oxygen-deficient antipolar Pbca Hf0.5Zr0.5O2 with cation fractions of 12.5% La and 6.25% Ce compensated by vacancies at 3.12% of the oxygen positions, fully relaxed, single Hf13Zr13La4Ce2O62 SQS by r2SCAN (remark: not checked against measurements; the polar phase is strongly distorted; the antipolar phase is strongly distorted) => relative energy (polar Pca2_1 phase = 0) 6.2 meV per formula unit
Y,Si-codoped t-HfO2 (P42/nmc) with 12.5% Y and 6.25% Si on the cation sublattice and 3.12% of O sites vacant for charge compensation, fully relaxed, single Hf26Y4Si2O62 SQS by r2SCAN (remark: the same calculation in r2SCAN+rVV10 missed its lab check; the polar phase is strongly distorted) => relative energy (polar Pca2_1 phase = 0) -48.2 meV per formula unit
tetragonal (P42/nmc) HfO2 with Al on 12.5% of the cation sites and compensating vacancies on 3.12% of the O sites, with the dopants clustered on neighbouring sites, Hf28Al4O62 supercell, cell shape and volume relaxed to zero stress by HSE06 on r²SCAN+rVV10 geometries (remark: the same calculation in r2SCAN+rVV10 missed its lab check; the tetragonal cell is distorted, and is tetragonal only on average) => relative energy (polar Pca2_1 phase = 0) -6.1 meV per formula unit
antipolar orthorhombic (Pbca) HfO2 with Gd on 12.5% of the cation sites and Ta on 12.5% of the cation sites, stress-free, one quasi-random Hf24Gd4Ta4O64 cell by LDA (remark: not checked against measurements) => relative energy (polar Pca2_1 phase = 0) -14.3 meV per formula unit
monoclinic P21/c ZrO2 with 6.25% cation-site Al doping and 1.56% of O sites vacant for charge compensation, fully relaxed, single Zr30Al2O63 SQS by r²SCAN+rVV10 (remark: not checked against measurements) => relative energy (polar Pca2_1 phase = 0) -27.0 meV per formula unit
oxygen-deficient antipolar Pbca HfO2 with cation fractions of 6.25% Al and 3.12% Ti compensated by vacancies at 1.56% of the oxygen positions, fully relaxed, single Hf29Al2TiO63 SQS by r2SCAN (remark: not checked against measurements) => relative energy (polar Pca2_1 phase = 0) -2.5 meV per formula unit
antipolar o-Hf0.75Zr0.25O2 (Pbca), fully relaxed, single Hf24Zr8O64 SQS by r²SCAN+rVV10 (remark: not checked against measurements) => relative energy (polar Pca2_1 phase = 0) -18.3 meV per formula unit
monoclinic (P21/c) Hf0.5Zr0.5O2 with Y on 6.25% of the cation sites, Ge on 3.12% of the cation sites and compensating vacancies on 1.56% of the O sites, stress-free, one quasi-random Zr15Hf14Y2GeO63 cell by LDA (remark: not checked against measurements) => relative energy (polar Pca2_1 phase = 0) -29.2 meV per formula unit
monoclinic P21/c Hf0.5Zr0.5O2 with 18.8% cation-site Nd doping and 4.69% of O sites vacant for charge compensation, fully relaxed, single Hf13Zr13Nd6O61 SQS by r2SCAN (remark: not checked against measurements; the polar phase is strongly distorted; a more distorted form of the stress-free monoclinic phase is lower) => relative energy (polar Pca2_1 phase = 0) 29.1 meV per formula unit
(Gd, Nb)-codoped t-HfO2 (P42/nmc) with dopants on 6.25% and 6.25% of cation sites, respectively, fully relaxed, single Hf28Gd2Nb2O64 SQS by r2SCAN (remark: the same calculation in r2SCAN+rVV10 missed its lab check; the tetragonal cell is distorted, and is tetragonal only on average) => relative energy (polar Pca2_1 phase = 0) 46.5 meV per formula unit
(In, Nb):ZrO2, antipolar orthorhombic Pbca, In/(all cations) = 12.5%, Nb/(all cations) = 12.5%, fully relaxed, single Zr24In4Nb4O64 SQS by HSE06 on r²SCAN+rVV10 geometries (remark: not checked against measurements) => relative energy (polar Pca2_1 phase = 0) -2.2 meV per formula unit
monoclinic P21/c Hf0.5Zr0.5O2 doped with 12.5% Sn on the cation sites, fully relaxed, single Hf14Zr14Sn4O64 SQS by HSE06 on r²SCAN+rVV10 geometries (remark: not checked against measurements) => relative energy (polar Pca2_1 phase = 0) -55.1 meV per formula unit
monoclinic HfO2 (P21/c), 50% Zr on cation sites, with adjacent dopant planes stacked along the polar phase's c axis, Hf16Zr16O64 supercell, cell shape and volume relaxed to zero stress by LDA (remark: not checked against measurements) => relative energy (polar Pca2_1 phase = 0) -44.4 meV per formula unit
tetragonal (P42/nmc) ZrO2 with Y on 6.25% of the cation sites and F on 3.12% of the anion sites, stress-free, one quasi-random Zr30Y2O62F2 cell by PBEsol (remark: the same calculation in r2SCAN+rVV10 missed its lab check) => relative energy (polar Pca2_1 phase = 0) 25.6 meV per formula unit
monoclinic (P21/c) HfO2 with Ti on 3.12% of the cation sites, stress-free, one quasi-random Hf31TiO64 cell by HSE06 on r²SCAN+rVV10 geometries (remark: not checked against measurements) => relative energy (polar Pca2_1 phase = 0) -71.3 meV per formula unit
tetragonal (P42/nmc) HfO2 with Co on 6.25% of the cation sites and compensating vacancies on 3.12% of the O sites, stress-free, one quasi-random Hf30Co2O62 cell by HSE06 on r²SCAN+rVV10 geometries (remark: the same calculation in r2SCAN+rVV10 missed its lab check; the tetragonal cell is distorted, and is tetragonal only on average) => relative energy (polar Pca2_1 phase = 0) 13.2 meV per formula unit